Calculated properties

Q: What does PBEsol on HSE06 geometries give for Rh on Ga's site in wurtzite GaN in P63mc (charge -1, spin 3/2, about C3v symmetry, nucleus: Ga with 4 N at 1.95 to 1.97 Å, 5.16 Å from the atom with the most spin) (remark: the isotropic part lacks core polarization)?
A: The A_iso(⁶⁹Ga) is -1.68 MHz and the Ga-69 dipolar hyperfine constant A_dip (A∥ = A_iso + 2A_dip) is 0.23 MHz.